## gas-phase dissociative electron attachment e⁻ + SiF3(OMe) → SiF2(OMe)⁻ + F
PBE0-D3(BJ)//ωB97X-D3(BJ) results
remark: not checked against measurements
thermochemical threshold at 0 K: 4.84 eV

## Ru(0001), with a quarter layer of O in hcp hollows (2×2), C atom (bonded to 3 H and Si; one of 3 alike) of intact adsorbed trimethyl(pyrrolidino)silane, coverage 0.99 per nm²
r2SCAN+rVV10 results
interatomic distance between bonded C and H atoms: 1.09 Å
interatomic distance between bonded C and Si atoms: 1.87 Å
z − z(top heavy atom of the adsorbate-free surface): 4.7 Å